Computed values

AuNO2F6 in P2/m was studied in PBEsol+D3(BJ), where its min. optical phonon freq. at Γ (imag. as negative) equals 15.64 1/cm. Within DFT-LDA, Rb3KH4 in Cmmm is found to have an E_form of -0.18 eV per atom. Within hybrid DFT (HSE06), ordered Sn0.5Ge0.5S2 in P-42c is found to have a theoretical bandgap energy of 2.34 eV. Within hybrid DFT (HSE06), Mg2Cd4STe5 in P3m1 is found to have an electron effective mass of 0.14 m0. Within hybrid DFT (HSE06), SnPb2SeS2 in C2/c is found to have a theoretical E_g^dir of 0.396 eV. Nb2CN in P3m1 was studied in PBEsol+DMFT, where its max. long-lived d moment (PM state) equals 0.090 Bohr magnetons, its highest instantaneous on-site magnetic moment of the d electrons equals 1.647 Bohr magnetons and its mass enhancement factor equals 1.088. HfTe3 in P2_1/m was studied in HSE06+D3(BJ), where its E_form equals -0.79 eV per atom. AlInCu2S4 in I-42m (uniaxial strain ∥ [001]: -4.5%) was studied in DFT (r2SCAN), where its min. optical phonon freq. at Γ (imag. as negative) equals 70.63 1/cm. Within LAK, SnPb3Ge2Si2 in C2 is found to have a density of states within about 0.4 eV of the Fermi energy of 0.112 states/eV per atom. Within DFT (PBEsol), InTlBa2Br5Cl in P1 (in the Sr2TlInBr5Cl lattice) (remark: without LO-TO splitting) is found to have a maximum zone-center phonon frequency (no LO-TO splitting) of 198 1/cm. Within rev-vdW-DF2, Hf2SiS6 in P-31m is found to have an atomic volume of 21.3 Å³/atom. Within DFT (PBEsol), CuRhYLa in Amm2 is found to have an E_form of -0.46 eV per atom. Within PET-OMat-S (machine-learned potential), TaAgSe3 in Cmcm is found to have an E_form of -0.49 eV per atom. GaAlN2 in P4/nmm was studied in sX-LDA, where its theoretical bandgap energy equals 3.06 eV. Within DD-PBE0, BiYNa2Te3Se in Pm is found to have a theoretical bandgap energy of 2.17 eV. InCu2PSe4 in I-42m was studied in DFT (PBEsol), where its E_form equals -0.10 eV per atom.